The (100) surface of CaGeSiO5 (C2/c) was studied in r2SCAN meta-GGA, where its surface energy equals 0.66 J/m2.

Zn19Mg7Cu2Te27 (Imm2) was studied in r2SCAN meta-GGA, where its electronic permittivity by r2SCAN equals 7.32.

Within HSE06 hybrid DFT, Re2MgN4 (Cmc21) is found to have a theoretical band gap of 1.04 eV.

The (0001) surface of TiW4C5 (R-3m) was studied in r2SCAN meta-GGA, where its surface energy equals 4.27 J/m2.

a PdK2As2S5(010) slab (Cmcm) was studied in r2SCAN meta-GGA (remark: perhaps lowered by a distortion), where its surface energy equals 0.16 J/m2.

Within G0W0 with spin-orbit coupling, BeHgGe2As4 (I-4) is found to have a theoretical band gap of 0.79 eV.

BiRh2Sb (Pmn21) was studied in r²SCAN+rVV10, where its net magnetic moment equals 0.00 μB/atom.

Cu3RhCa2 (R-3m) was studied in r2SCAN meta-GGA, where its net magnetic moment equals 0.00 μB/atom.

A neutral selenium vacancy in LaSr4AsSe4 (I4/mmm) was studied in r²SCAN+rVV10, where its change of the net moment by a vacancy equals 1 μB.

an AgZr2H3(102) slab (P4/nmm) was studied in r2SCAN meta-GGA, where its surface energy equals 1.45 J/m2.

Hg2Nd2Ba2H (I-4) was studied in r²SCAN+rVV10 (remark: 4f moments left out; the magnetic order is undecided), where its largest atomic moment equals 0.06 μB, its magnetisation equals 0.05 T and its size of the spin polarisation at Fermi level equals 18 %.

VRbN2 (I-42d) was studied in r²SCAN+rVV10, where its density equals 4.07 g/cm³, its energy above competing phases equals -176 meV/atom and its cohesive energy equals 4.83 eV/atom.

Within r2SCAN meta-GGA, a Zr6GeSi(100) slab (Amm2) is found to have a surface energy of 1.85 J/m2.

TlSe-type thallium indium sulfide (I4/mcm) was studied in r2SCAN meta-GGA, where its net magnetic moment equals 0.00 μB/atom.

AuWTa2 (P4/mmm) was studied in r2SCAN meta-GGA, where its formation energy equals -0.05 eV/atom.

Within the study of a defect (r²SCAN, against HSE06's band edges), a cobalt interstitial defect in R-niobia (C2/m) is found to have a defect's formation energy in mid-gap, under the growth that favours it of -1.54 eV and a mid-gap cost of interstitial Co from its element of -1.54 eV.

Within HSEsol, Cs15LiPd8I16Cl32 (C2) is found to have a density of 4.24 g/cm³ and an energy above competing phases of 14 meV/atom.

Au2InGe3As (Pmma) was studied in r2SCAN meta-GGA, where its volume equals 22.8 Å³/atom.

Al8CaBa3O16 (P-31m) was studied in r2SCAN meta-GGA, where its bulk modulus equals 105 GPa.

BiYO2Cl2 (Pmm2) was studied in PBE0, where its volume equals 19.5 Å³/atom.

Within r2SCAN meta-GGA, a Ti4Ga2N3(01-13) slab (P-3m1) is found to have a work function of 3.35 eV.

Li2Zr3Ta2C4N2 (P-3m1) was studied in r2SCAN meta-GGA, where its volume equals 11.4 Å³/atom.

BaPtSi (P213) was studied in r2SCAN meta-GGA, where its net magnetic moment equals 0.00 μB/atom.

Zn2MgO3 (P63mc) was studied in r2SCAN meta-GGA, where its volume equals 11.8 Å³/atom.